DFT results

Crystal  Symmetry  Theory  Calculated least direct gap [eV]  Calculated band gap with spin-orbit coupling [eV]
Cd2SnGeN4  I-4  hybrid DFT (HSE06)  1.24  1.24